DFT results

We ran r2SCAN on AlN (aluminium nitride) (P63mc) (hexagonal wurtzite, uniaxial [2-1-10] tension superimposed on a constant hydrostatic tensile preload of 2 GPa, other stresses relaxed, stress and strain zeroed after preloading) and found that its volumetric strain at a tensile strain of 15% is 4.9 %, its volumetric strain at a tensile strain of 17.5% is 4.3 %, its volumetric strain at a tensile strain of 18.2% is 3.7 % and its volumetric strain at a tensile strain of 18.8% is 2.9 %.
When Al (aluminium) (Fm-3m) (pure shear stress on the (001) plane in the [110] direction) is calculated with r2SCAN, the shear-induced dilatation at 1.4% shear strain is 0.0 %, the shear-induced dilatation at 3.5% shear strain is 0.1 %, the shear-induced dilatation at 7% shear strain is 0.5 %, the shear-induced dilatation at 10.5% shear strain is 1.2 %, the shear-induced dilatation at 14% shear strain is 2.0 % and the shear-induced dilatation at 17.5% shear strain is 3.0 %.
We ran r2SCAN on NiAl (nickel monoaluminide) (Pm-3m) (tensile loading in the [111] direction, uniaxial stress state) (remark: past the first instability in r2SCAN) and found that its volumetric strain at a tensile strain of 15% is 8.4 %, its volumetric strain at a tensile strain of 17.5% is 9.6 %, its volumetric strain at a tensile strain of 20% is 10.9 %, its volumetric strain at a tensile strain of 22.5% is 12.1 %, its volumetric strain at a tensile strain of 25% is 13.3 % and its volumetric strain at a tensile strain of 27.5% is 14.6 %.
We ran r2SCAN on Ge (Fd-3m) (in compression along [111], other stresses relaxed) and found that its relative volume change at 0.8% compressive strain is -0.6 %, its relative volume change at 2% compressive strain is -1.4 %, its relative volume change at 4% compressive strain is -2.6 %, its relative volume change at 6% compressive strain is -3.9 %, its relative volume change at 8% compressive strain is -5.0 % and its relative volume change at 10% compressive strain is -5.9 %.
We ran r2SCAN on GaAs (gallium monoarsenide) (F-43m) ([111] tensile test at a constant confining pressure of 4 GPa, other stresses relaxed, stress and strain measured from the hydrostatically compressed state) and found that its volumetric strain at a tensile strain of 15% is 10.5 %, its volumetric strain at a tensile strain of 17.5% is 12.8 %, its volumetric strain at a tensile strain of 20% is 15.2 % and its volumetric strain at a tensile strain of 22.5% is 17.9 %.
When Mo (Im-3m) (in uniaxial strain normal to (110), lateral lattice held) is calculated with r2SCAN (remark: past the first instability in r2SCAN), the volumetric strain at a tensile strain of 21% is 21.0 %, the volumetric strain at a tensile strain of 24% is 24.0 %, the volumetric strain at a tensile strain of 27% is 27.0 %, the volumetric strain at a tensile strain of 30% is 30.0 %, the volumetric strain at a tensile strain of 33% is 33.0 % and the volumetric strain at a tensile strain of 36% is 36.0 %.
When Ta (elemental tantalum) (Im-3m) (uniaxial strain ⊥ (111), zero transverse strain) is calculated with r2SCAN (remark: past the first instability in r2SCAN), the volumetric strain at a tensile strain of 45% is 45.0 %, the volumetric strain at a tensile strain of 48% is 48.0 %, the volumetric strain at a tensile strain of 51% is 51.0 % and the volumetric strain at a tensile strain of 54% is 54.0 %.
When an ordered alloy with C on 1 of 32 Si sites in Si (Fd-3m) (neutral Si31C cell of symmetry I-43m, in tension along [111], other stresses relaxed) is calculated with r2SCAN, the volumetric strain at a tensile strain of 1% is 0.7 %, the volumetric strain at a tensile strain of 2.5% is 1.7 %, the volumetric strain at a tensile strain of 5% is 3.5 %, the volumetric strain at a tensile strain of 7.5% is 5.4 %, the volumetric strain at a tensile strain of 10% is 7.4 % and the volumetric strain at a tensile strain of 12.5% is 9.5 %.
We ran r2SCAN on Cu (Fm-3m) (under a constant hydrostatic pressure of 8 GPa, in tension along [100], other stresses relaxed, stress and strain counted from the hydrostatic state) and found that its volumetric strain at a tensile strain of 1% is 0.2 %, its volumetric strain at a tensile strain of 2.5% is 0.5 %, its volumetric strain at a tensile strain of 5% is 1.1 % and its volumetric strain at a tensile strain of 7.5% is 1.9 %.
We ran r2SCAN on TiN (titanium(III) nitride) (Fm-3m) (isotropic in-plane tensile strain, (111) orientation, out-of-plane lattice spacing optimized) and found that its change in volume when biaxially strained by 0.8% is 1.1 %, its change in volume when biaxially strained by 2% is 2.7 %, its change in volume when biaxially strained by 4% is 5.5 %, its change in volume when biaxially strained by 6% is 8.2 % and its change in volume when biaxially strained by 8% is 11.1 %.
We ran r2SCAN on W (wolfram) (Im-3m) ([111] tensile test at a constant confining pressure of 4 GPa, other stresses relaxed, stress and strain measured from the hydrostatically compressed state) and found that its volumetric strain at a tensile strain of 15% is 6.1 %, its volumetric strain at a tensile strain of 17.5% is 7.3 %, its volumetric strain at a tensile strain of 20% is 8.5 %, its volumetric strain at a tensile strain of 22.5% is 9.6 %, its volumetric strain at a tensile strain of 25% is 10.6 % and its volumetric strain at a tensile strain of 27.5% is 11.4 %.
We ran r2SCAN on WSi2 (I4/mmm) (C11b structure, in tension along [100], other stresses relaxed) and found that its volumetric strain at a tensile strain of 1% is 0.7 %, its volumetric strain at a tensile strain of 2.5% is 1.6 %, its volumetric strain at a tensile strain of 5% is 3.2 %, its volumetric strain at a tensile strain of 7.5% is 4.8 %, its volumetric strain at a tensile strain of 10% is 6.4 % and its volumetric strain at a tensile strain of 12.5% is 8.0 %.